| formula | symmetry | case | theory | remark | result |
|---|---|---|---|---|---|
| ilmenite-type ZnGeO$_{3}$ | - | - | hybrid DFT (HSE06) | - | theoretical widest DOS gap near the Fermi level E$_{F}$ 4.365 eV; theoretical energy gap between occupied and unoccupied states 4.365 eV |
| ScTaO$_{4}$ | Pmn2$_{1}$, no. 31 | - | DFT (PBEsol) | - | conduction-band effective mass 0.88 m_0 |
| filled beta-Mn-type Mo$_{3}$Ni$_{2}$N | - | neutral hydrogen interstitial defect (H$_{i}$), 24-atom cell, μ$_{i}$ = μ$_{i}$(pure element) | hybrid DFT (HSE06) | doubtful: it includes the strain energy of another functional's geometry | energy of formation -0.01 eV |
| SrCuGe | P2$_{1}$3, no. 198 | - | PET-MAD-S 1.6 (machine-learned potential) | - | atomic volume 23.1 Å³/atom |
| ZrAgZn$_{2}$ | Fm$\bar{3}$m, no. 225 | magnesium replacing zinc (Mg$_{Zn}$), sublattice concentration 1/16 | hybrid DFT (HSE06) | - | substitution energy 0.42 eV |
| KScSeTe | R3m, no. 160 | - | DFT (r2SCAN) | - | theoretical widest DOS gap near the Fermi level E$_{F}$ 1.215 eV; theoretical energy gap between occupied and unoccupied states 1.215 eV |
| Ti$_{3}$Nb$_{2}$(001) slab | I4/mmm, no. 139 | d$_{slab}$ = 7.3 Å | r²SCAN+D3(BJ) | - | density of states within about 0.2 eV of the Fermi energy 1.993 states/eV per atom |
| AgCu$_{3}$ | P4/nmm, no. 129 | - | DFT (PBEsol) | - | theoretical energy gap 0.00 eV |
| Rb$_{4}$HfTe$_{4}$(110) slab | I$\bar{4}$2m, no. 121 | d$_{slab}$ = 20.9 Å | hybrid DFT (HSE06) | - | theoretical lowest direct bandgap 3.014 eV |
| TiPd$_{2}$ | I4/mmm, no. 139 | gold replacing titanium (Au$_{Ti}$), 20% Au-doped | DFT (PBEsol) | - | density of states within about 0.4 eV of the Fermi energy 0.636 states/eV per atom |
| LaY$_{2}$In$_{3}$(110) slab | P4/mmm, no. 123 | d$_{slab}$ = 8.0 Å | DFT (r2SCAN) | doubtful: the cells may differ in a second way, such as a distortion that only some of them made, so their differences needn't come from the stated change | work function Φ 3.55 eV |
| Ga$_{3}$Al$_{2}$N$_{2}$Sb$_{3}$ | Cm, no. 8 | - | DFT (r2SCAN) | - | density of states within about 0.4 eV of the Fermi energy 0.121 states/eV per atom |
| Al$_{2}$PN(010) slab | Cm, no. 8 | d$_{slab}$ = 10.4 Å | PBEsol+D3 | - | theoretical energy gap 2.37 eV |
| HfTa4VC4 | P2/m | neutral C interstitial, 30-atom cell, from the pure elements | r²SCAN-L | doubtful: it includes the strain energy of another functional's geometry | energy of formation 0.31 eV |
| Sr$_{2}$Pt$_{8}$SbP$_{11}$ | P1, no. 1 | - | DFT (PBEsol) | - | formation energy per atom -0.81 eV/atom |
| Sr$_{3}$HfAl$_{2}$O$_{9}$ | P$\bar{3}$m1, no. 164 | neutral strontium vacancy (V$_{Sr}$) (site 2 of 2), 45 atoms per supercell | DFT (r2SCAN) | - | average nearest-neighbor outward relaxation at the defect site 0.083 Å; largest displacement of a host atom 0.101 Å |
| Y2CuGe6 | Amm2 | (010) surface, 8.0 Å film | DFT (PBEsol) | - | work function Φ 4.11 eV |
| Pt$_{9}$AuCu$_{2}$ | P4/mmm, no. 123 | neutral gold vacancy (V$_{Au}$), 48 atoms per supercell | HISS | - | density of states within about 0.4 eV of the Fermi energy 0.564 states/eV per atom |
| Rb$_{2}$CaZn$_{2}$S$_{4}$(010) slab | C2/m, no. 12 | d$_{slab}$ = 7.9 Å | hybrid DFT (HSE06) | - | surface energy γ 0.55 J/m2 |
| MnFe$_{2}$Pt$_{2}$Ni$_{5}$ | P4/mmm, no. 123 | - | vdW-DF2 | - | density of states within about 0.4 eV of the Fermi energy 1.375 states/eV per atom; spin polarisation near the Fermi level -13.41 %; maximum local spin moment 2.572 μ_B |
| La$_{4}$YCu$_{5}$ | P4/mmm, no. 123 | - | DFT (PBEsol) | - | lowest optical phonon frequency at Γ (imaginary shown as negative) 31.08 cm^-1 |
| Nb$_{2}$AsP | Cm, no. 8 | - | PET-MAD-S 1.6 (machine-learned potential) | - | formation energy per atom -0.94 eV/atom |
| Sr$_{2}$LaFeO$_{6}$ | Fm$\bar{3}$m, no. 225 | - | WC | not the ground state | maximum local spin moment 2.406 μ_B |
| In$_{5}$P$_{2}$As$_{3}$ | C2, no. 5 | tellurium replacing phosphorus (Te$_{P}$), sublattice concentration 1/6 | BLYP+D3(BJ) | - | theoretical energy gap between occupied and unoccupied states 0.000 eV |